Computed values

a mean-field microkinetic model on rev-vdW-DF2 (worse than guessing on published processes) run on thermal ALD of Rh on Rh(211) with a Rh(MeCp)(chd) half-cycle then a H2O half-cycle, doses: 10 Pa for 2 s then 100 Pa for 10 s, with 5 s purges, chd: 1,3-cyclohexadiene (remark: this model missed its lab check; every site acts as a step edge in the model; the precursor already loosens a ligand as it lands; the model has no sink for the precursor's carbon, so any that stays limits growth; by-products leave only because the model's crowding weakens their binding; self-limited growth, with solid C favoured; not yet steady) finished: net Rh atom uptake per ALD cycle at 100 °C = 2.4 atoms/nm²